Within RPBE//r2SCAN+rVV10, the etch step (*O)SiF3 + HF(g) + NH3(g) → *OH + NH3(g) + SiF4(g) (HF breaking the last Si-O back bond, with NH3 as the proton's relay; once the site has reacted with 2 HF) on a-SiO2 with 4.1 OH/nm² (initial first coordination shell of one Si: F at 1.56, 1.57, 1.57 Å and O at 1.60 Å, in-plane cell area 1.45 nm²) (remark: not checked against measurements; one patch of a glass that a learned potential made; one site of one small amorphous model; the surface is metastable, as it has a lower form) is found to have an initial-state coadsorption energy E_coads for both molecules (negative values indicate binding) of -0.65 eV, a reaction energy from the separated reactants to the separated products of -0.48 eV, an energy of reaction from the isolated reactants to the adsorbed products, without desorption of -0.60 eV and an energy required to desorb both product molecules into the gas phase of 0.12 eV.

The etch step (*Si)SiI3 + HF(g) + H2O(g) → *SiH + H2O(g) + SiI3F(g) (HF breaking the last Si-Si back bond, with H2O as the proton's relay) on slab of Si(111) whose top-layer atoms are each capped with one H (simulation cell of 1.15 nm²) was studied in HSE06-D3(BJ)//r2SCAN+rVV10 (remark: not checked against measurements), where its E(slab with both reactants co-adsorbed) − E(slab) − ΣE(isolated molecules) equals -0.78 eV, its reaction energy from separated reactants to separated products equals -0.29 eV, its ΔE_rxn from isolated reactants to adsorbed products (before desorption) equals -1.02 eV and its energy change on desorption of both gaseous product molecules equals 0.73 eV.